Simulation summary

When a vanadium interstitial defect in zinc-blende Si$_{0.5}$Ge$_{0.5}$ in F$\bar{4}$3m, no. 216 (ordered alloy, lowest-energy configuration for each charge state) is calculated with DD-r2SCAN (remark: the spin is unsure; not checked against measurements), the transition level above valence band (+1/0) is 0.86 eV, the pressure coefficient of the transition level's height above the valence band (+1/0) is -35 meV/GPa and the pressure coefficient of the transition level's depth below the conduction band (+1/0) is 18 meV/GPa.

We ran DD-RSH-CAM on interstitial Ru in tetragonal BaTiO3 in P4mm (remark: the perfect host is probably unstable at 0 K; a lower state may be missing; less sure for a partly filled d or f shell; this method missed its lab check) and found that its transition level above valence band (+1/0) is 3.80 eV and its transition level below conduction band (+1/0) is 0.56 eV.

When the Ga$_{\mathrm{Cd}}$ defect in wurtzite cadmium sulfide is calculated with HSE06 + a hydrogenic model with r2SCAN's band mass (remark: this method missed its lab check), the transition level above valence band (+1/0) is 2.20 eV and the transition level below conduction band (+1/0) is 0.03 eV. Experiment gives CdS (P63mc) a defect level below the conduction band of 0.03 eV (for Ga, donor, on Cd site).

We ran HISS on the Nb$_{\mathrm{Si}}$ defect in alpha-quartz silica (total magnetic moment 2 μB for q = -1 and 1 μB for q = -2) (remark: this method missed its lab check) and found that its transition level above valence band (-1/-2) is 8.33 eV and its transition level below conduction band (-1/-2) is 0.64 eV.